Simulation summary

Q: What does GGA-PBEsol give for Ba2 N4 Ti1 Zr1 (P4mm) ((001)-plane biaxial strain: -1.2%)?
A: The E(ε) − E(0) is 3.335 meV per atom and the mean in-plane normal stress in the tension-positive convention is -2.607 GPa.

Q: What does PET-OMat-S (machine-learned potential) give for Ag1 Ca1 Si2 Zn1 (I-4m2) (+3% biaxial strain parallel to (001), zero out-of-plane strain)?
A: The E(ε) − E(0) is 14.79 meV per atom and the mean in-plane normal stress in the tension-positive convention is 3.987 GPa.